Calculated properties

BaSrZrSnO6 (F-43m), -1.5% uniaxial strain along [001]; PET-OMat-S (machine-learned potential); volume 14.5 Å3/atom
monoclinic Co4NiSi4V3 (Pm, #6); GGA-PBE; volume 11.9 Å3/atom
cubic AuMnSi (F-43m, #216); SevenNet-l3i5 (machine-learned potential); volume 18.5 Å3/atom
Co3NiSi8 (Cmmm); GGA-PBEsol; volume 12.6 Å3/atom
tetragonal ordered Hf0.5Zr0.5O2 (P4/mmm, #123); GGA-PBE; volume 11.0 Å3/atom
tetragonal BaO6PbZr2 (P4/mmm, #123), [001] axis strained uniaxially by +0.8%; PET-OMAD-S (machine-learned potential); volume 14.5 Å3/atom
orthorhombic FeNbO6Pb2 (Pmm2, #25), ferromagnetic (001) planes stacked antiferromagnetically; GGA-PBEsol; volume 12.7 Å3/atom
orthorhombic Ag2AlCu2 (Immm, #71); r2SCAN meta-GGA; volume 14.5 Å3/atom